compound & space group & case & functional & remark & result \\
\hline
antipolar orthorhombic Pbca ZrO2 & - & -2% biaxial strain relative to the polar phase's (101) plane, lowest-energy orientation for this phase & DFT (PBEsol) & not checked against measurements & calculated bandgap 3.82 eV \\
SiH2Cl2 adsorbed on Si-terminated PtSi(011) (axes b < a < c) precovered with 3.8 CH2CHCH2 per nm² & - & cell cross-section 1.58 nm^2 & rev-vdW-DF2 & - & q_ads (Bader) -0.01 e; adsorption-induced work function change -0.16 eV; highest-frequency harmonic mode of the adsorbate 2212 1/cm \\
Si diffusion along the Σ3 (111)[1-10] symmetric tilt grain boundary in fcc Ir & - & - & r2SCAN meta-GGA & this method missed its lab check & energy of substitutional Si above the most favourable Si configuration there 0.00 eV; energy of the Si_Ir–V_Ir pair relative to the most stable Si state there 1.18 eV \\
sapphire (Al2O3) & - & Re_Al, total magnetic moment 3 μB for q = +1 and 2 μB for q = 0 & DD-r2SCAN & such values missed their lab check & emission bandwidth at 0 K for electron capture by a center of charge +1 0.74 eV; photoluminescence linewidth at 0 K for recombination of a valence-band hole with the defect in charge state 0 0.75 eV \\
wurtzite AlN & P6_3mc, No. 186 & Ge_Al-H_i complex, charge +1, spin 1/2, about Cs symmetry, nucleus: Al with 4 N at 1.88 to 1.90 Å, 3.96 Å from the atom with the most spin & PBEsol on HSE06 geometries & this charge is never the stable one & ²⁷Al quadrupolar coupling constant 1.89 MHz; Voronoi spin population of the atom 0.013 electrons \\
amorphous oxide of In and Zn in the atomic ratio 1:3 & - & Zn atom (bonded to 4 O; to 5 O without the defect; 3.76 Å from the defect) at interstitial H (charge -1; as H on metal; nearest metals Zn at 1.6 Å, Zn at 1.7 Å, Zn at 2.0 Å, Zn at 2.6 Å and Zn at 3.4 Å) & r2SCAN meta-GGA & such values missed their lab check; a learned potential made the glass; usually not the lowest form at this charge & ⁶⁷Zn C_Q -18.9 MHz; EFG asymmetry parameter η 0.26 \\
SiH3CH3(a) → CH3(a) + SiH3(a) on Si-terminated NiSi2(111) with 1.7 adsorbed PF3 per nm² & - & cell cross-section 1.15 nm^2 & r2SCAN+rVV10//rev-vdW-DF2 & the same calculation in rev-vdW-DF2 missed its lab check on clean surfaces' barriers; it binds differently on the clean surface & change in transition-state energy from the clean surface, with both energies relative to the gas -0.01 eV \\
hydroxylated wurtzite ZnO(0001), with 5.6 bridging OH per nm² & - & surface O atom (bonded to H and 2 Zn; donating an H bond to O; 0.1 Å above the adsorbate-free surface's top heavy atom) beside the adsorbed product of the step O-H* + Ga(NMe2)3 → O-Ga(NMe2)2* + HNMe2, coverage 0.92 per nm² & r2SCAN+rVV10 & the slab has an unscreened polarization field; the product may have lower forms & d(O–H) 0.98 Å; d(O–Zn) 2.02 Å; d(H···O) of the donated H-bond 1.89 Å \\
dissociation of adsorbed Cp into adsorbed cyclo[CCHCHCHCH] and an adsorbed H atom on the Al-terminated NiAl(100) surface & - & - & rev-vdW-DF2 & a much lower path may exist & length of the breaking C-H bond in the transition state 1.52 Å; ν‡ (magnitude of the imaginary frequency, fixed slab) 321 1/cm; transition-state net Bader charge of the adsorbate -2.22 e; ΔE_ZPE‡ for the forward reaction -0.16 eV \\
interstitial H near the HfO2/Ge(001) interface & - & 1.4 Å into the amorphous HfO2 from interface 2, the lower (001) face of Ge against HfO2, bonded to 1 O at charge +1, bonded to 2 Hf at charge -1 & HSE06 hybrid DFT & one site in one model; one charge is only metastable; includes a wider rearrangement of the stack; its depth differs with its charge; this method missed its lab check & +1/-1 trap level above the germanium valence band edge 2.13 eV; CTL (+1/-1) depth below the Ge CBM -1.46 eV; (+1/-1) charge transition level above the VBM of amorphous HfO2 3.91 eV; E_CBM(a-HfO2) − ε(+1/-1) 1.65 eV \\
ferroelectric Pca2_1 ZrO2(001) film sandwiched between Mo(110) electrodes under short-circuit conditions & - & 8 cation planes thick, bcc Mo strained to fit the film, abrupt single-domain model, polarization counted from cubic fluorite, with 1/2 F added for each outermost cation at its top interface, polarized toward the top interface, at the interface that the polarization points toward & r2SCAN+rVV10 & not checked against measurements & areal density of Zr(film)–Mo(electrode) contacts 25.0 per nm²; closest Zr(film)···Mo(electrode) contact 2.94 Å; mean contact distance between the film's zirconium and the electrode's molybdenum atoms 3.37 Å \\
2H-MoSe2 & - & Ag_i & r2SCAN+rVV10 with HSE06 band edges & a lower state may be missing; less sure for a partly filled d or f shell; may be too deep; only probably shallow & E(0/+1) - E_VBM 1.32 eV; E_CBM - E(0/+1) 0.07 eV \\
neutral Hf–O bond hydrolysis in Hf(OH)3–OHf(OH)3 (HfO2 cluster model) in water & - & hydrolytic cleavage in neat water with 2 additional explicit waters & ωB97M-V/C-PCM//B3LYP-D4 & this method missed its lab check; the change with temperature is unreliable; the metal has fewer neighbors than in many solids, so may react far more easily than its film; the metal may hold too few waters; ωB97M-V's barriers on metals are below measured ones; forms with a further bridge, which can be much lower, were left out & log10 of the Eyring rate constant per bond (s⁻¹) in pure water at 80 °C 2.0; log10 of the Eyring rate constant per bond (s⁻¹) in pure water at 160 °C 3.9 \\
decomposition of surface-bound CH3CH2I to surface-bound CH2CH2I and H on Mo(110) with 2.9 coadsorbed (CH3)3CN per nm² & - & cell cross-section 1.75 nm^2 & harmonic transition-state theory on r2SCAN+rVV10//rev-vdW-DF2 & the same calculation in rev-vdW-DF2 missed its lab check on clean surfaces' barriers; the barrier may be too high, as the path starts above the reactants' lowest state; the path may rise further; any barrier to entering the layer is left out; only an estimate, as no saddle converged; further bonds break past the saddle & log10 of the unblocked reaction probability per gas-surface encounter at 300 °C (no blocking by the layer) -0.7 \\
amorphous oxide of Ga and Zn in the atomic ratio 1:1 & - & Ga atom (bonded to 4 O; 3.19 Å from the defect) at an O vacancy (charge +2; the missing O was bonded to 2 Ga and 1 Zn; nearest metals Ga at 2.0 Å, Ga at 2.1 Å, Zn at 2.1 Å, Ga at 2.2 Å and Ga at 3.2 Å) & LAK on r2SCAN geometries & such values missed their lab check; a learned potential made the glass; includes a lasting rearrangement of the glass & ⁷¹Ga quadrupolar coupling constant C_Q 20.4 MHz \\
(0001)-oriented hexagonal La2O3 with a hydroxylated surface carrying 10.0 OH sites per nm² & - & N atom (in C12H29N3Ta; bonded to 2 C and Ta; one of 2 alike) of the adsorbed product of the step O-H* + Ta(NtBu)(NEt2)3 → O-Ta(NtBu)(NEt2)2* + HNEt2, areal coverage of 0.83 per square nanometer & HSE06 ΔSCF on r2SCAN+rVV10 geometries & its lab check passed, but had no case like this; one of several forms of this termination; the surface is metastable, as it has a lower form; the product may have lower forms; a little less sure, as it converged slowly & binding energy Eb of the nitrogen 1s level with respect to the vacuum level of the surface without adsorbates (calibrated to one measured line) 401.27 eV \\
a-SiO2 (4.1 OH/nm²) & - & band of the Si-O stretch of OH bonded to Si (the lower in wavenumber of 2 such; one mode per cell) at the reacting site after the step O-H* + Hf(NEtMe)4 → O-Hf(NEtMe)3* + HNEtMe, supercell cross-section 1.5 nm² & r2SCAN+rVV10 & not checked against measurements; one small patch, and a learned potential made the glass; the product may have lower forms & IR intensity per cell with the field normal to the surface 4.7 km/mol \\
gaseous Cr(CO)5(NCMe) & - & name: (acetonitrile)pentacarbonylchromium & ωB97M-V//ωB97X-D3(BJ) & - & E(cation, optimized) − E(cation, neutral geometry) -0.39 eV \\
antiparallel (AP) bilayer with CdCl2 above HfSe2 in the sliding transition from initial AbC AcB to final AbC BaC stacking & - & registry given bottom first, anions in caps, strained to a shared lattice constant a & optB86b-vdW & not checked against measurements & in-plane lattice parameter a 3.757 Å; change in electrostatic potential difference across the slab (vacuum above minus vacuum below) -31.3 mV; 2D ferroelectric polarization (half the magnitude of the out-of-plane dipole change per area on switching) 0.138 pC/m \\
BaF2 & Fm-3m, No. 225 & cubic fluorite, shear plane (111), shear direction [11-2], all other σij = 0 & r2SCAN meta-GGA & past the first instability in r2SCAN & lowest phonon frequency at 28% shear strain (small-supercell wavevectors, translational modes excluded, negative if imaginary) -0.88 THz; lowest phonon frequency at 31.5% shear strain (small-supercell wavevectors, translational modes excluded, negative if imaginary) -2.38 THz; lowest phonon frequency at 35% shear strain (small-supercell wavevectors, translational modes excluded, negative if imaginary) -3.51 THz \\
amorphous In3GaZn2O8 with an amorphous Al2O3 overlayer & - & O atom (bonded to 2 Ga at 1.89 Å and 1 In at 2.15 Å; 4.5 Å from the defect's centre; 1.1 Å into the amorphous In3GaZn2O8 from the interface) at an O vacancy (charge +2; 1.1 Å into the amorphous In3GaZn2O8 from the interface) in a stack & PBEsol ΔSCF on HSE06 geometries & atoms' shifts narrowly missed their lab check; one small model of the interface; includes a wider rearrangement of the stack & O 1s binding energy shift arising from final-state effects, relative to the average line inside the amorphous In3GaZn2O8 in the absence of the defect 0.28 eV \\
In-Ga-Zn oxide (amorphous, 2:3:1 metal atomic ratio) & - & O atom (bonded to 2 In and 1 Ga; 2.83 Å from the defect) at an O vacancy with one H 3.9 Å away (charge -1; as H on metal; the missing O was bonded to 1 In, 2 Ga and 1 Zn; the metals nearest to the vacant site are Zn at 1.5 Å, Ga at 1.8 Å, Ga at 2.1 Å, Zn at 2.6 Å and In at 3.6 Å) & HSE06 on r2SCAN geometries & such values missed their lab check; a learned potential made the glass; metals trap two of the electrons, and in HSE06 such forms are almost never as stable as charge +1 & electric quadrupole coupling constant C_Q of the O-17 nucleus 5.87 MHz \\
chlorinated monoclinic HfO2(-111), with 9.2 Cl per nm² & - & top Hf atom (originally bonded to 4 O and 3 Cl) carrying 1 dmpe (dmpe = 1,2-bis(dimethylphosphino)ethane), 1.31 nm² cell & r2SCAN+rVV10 & includes the strain of a crowded layer & Bader charge q of the hafnium atom 2.36 e; sum of the Bader charges of the ligands 0.37 e; outward movement of the Hf atom 3.87 Å; d_min(Hf–surface) 2.50 Å; residual coordination number of the Hf atom to the surface 3 \\
rutile SnO2 & P4_2/mnm, No. 136 & Os_Sn, charge +1, spin 3/2, about D2h symmetry, nucleus: Os with 6 O at 1.96 to 1.98 Å, part of the defect and with the most spin & HSE06 hybrid DFT & transition-metal guests' couplings missed their lab check; much of the isotropic part may be the PAW potential's error; the PAW potential made test molecules' isotropic parts too large; the orbital term is left out, and may be large; the isotropic part lacks core polarization; in a test radical the isotropic part was over 25% off the all-electron value & ¹⁸⁹Os A-tensor principal component of least magnitude -293 MHz; principal Os-189 HFCC of intermediate magnitude -299 MHz; ¹⁸⁹Os HFC tensor eigenvalue with the largest absolute value -302 MHz \\
ZrC & Fm-3m, No. 225 & Ti_Zr & PBEsol on r2SCAN geometries & not checked against measurements & defect formation energy of dissolved Ti, chemical potentials fixed by bulk Ti and bulk Zr 0.58 eV \\
fifth intermediate in the aqueous cleavage of the Si-O bond of SiF3-OGe(OH)3 (a cluster model of SiGe's oxide) by water (helped by H3PO4) & - & 3 further explicit waters, etchant at 1 mol/L, associative path; at this point: adduct & ωB97M-V/SMD//B3LYP-D4 & - & Si-O WBO (bond to leaving group) 0.38 \\
In-Ga-Zn oxide (amorphous, 2:1:3 metal atomic ratio) & - & O atom (bonded to 2 In and 1 Zn; 2.81 Å from the defect) at an O vacancy (charge 0; the missing O was bonded to 3 In and 1 Zn; nearest metals In at 1.7 Å, Zn at 1.9 Å, In at 2.5 Å, In at 2.6 Å and In at 3.2 Å) & HSE06 on r2SCAN geometries & such values missed their lab check; a learned potential made the glass; includes a lasting rearrangement of the glass & electric quadrupole coupling constant C_Q of the O-17 nucleus 5.92 MHz \\
reactant complex of the gas-phase abstraction Mo(PhMe)2 + H → Mo(cyclo[C(CH2)CHCHCHCHCH])(PhMe) + H2 & - & total electron spin 1/2 & PW6B95-D3(BJ)//ωB97X-D3(BJ) & not checked against measurements & enthalpy minus the summed enthalpies of the isolated reactants, all at 298 K -1.5 kJ mol⁻¹ \\
bare Ge(100), with buckled dimers (p(2×2)) & - & C atom (in C4H10Al; bonded to 2 H, C and Al; one of 2 alike) of reacted AlEt3 (split into C4H10Al (on Ge) and C2H5 (on Ge)), coverage 0.78 per nm² & r2SCAN ΔSCF on r2SCAN+rVV10 geometries & not checked against measurements; other products may be lower & binding-energy shift ΔEB of the C 1s level relative to C with 2 H, C and Al as neighbors in gaseous Et3Al -0.97 eV; initial-state part of the C 1s binding-energy shift relative to C bonded to 2 H, C and Al in gaseous AlEt3 0.85 eV; final-state part of the C 1s CLS vs. C bonded to 2 H, C and Al in gas-phase triethylaluminum -1.82 eV \\
3C-SiC & F-43m, No. 216 & C_Si-C_Si complex, 3C, q = +1, S = 1/2, approx. Cs point group & r2SCAN on HSE06 geometries & - & total carbon spin population 0.95 electrons; total silicon spin population 0.05 electrons \\
amorphous In-Ga oxide (In:Ga = 1:2) & - & O atom (neighbours Ga at 1.81 Å (which has 4 O), Ga at 1.89 Å (6 O), In at 2.03 Å (5 O); 2.52 Å from the defect) at an O vacancy (charge 0; the missing O was bonded to 2 In and 2 Ga; nearest metals Ga at 1.8 Å, In at 1.8 Å, Ga at 2.2 Å, In at 2.8 Å and Ga at 3.5 Å), 1 eV broadening, energy scale calibrated to ZnO's measured peak & LAK with a full core hole on r2SCAN geometries & not checked against measurements; a learned potential made the glass; includes a lasting rearrangement of the glass & peak absorption cross section at the oxygen K edge (1st peak out of 2) 0.81 Mb; X-ray absorption cross-section σ at the 2nd of 2 O K-edge peaks 1.07 Mb \\
Ba,W-codoped polar orthorhombic Hf0.5Zr0.5O2 (Pca2₁) with 6.25% Ba and 6.25% W on the cation sites & - & zero external stress, one special quasi-random Hf14Zr14Ba2W2O64 cell, domain-wall-free switching with interchange of the spacer and polar layers & r2SCAN meta-GGA & not checked against measurements; the band's highest image may be no saddle & ferroelectric switching barrier 16.3 meV per formula unit \\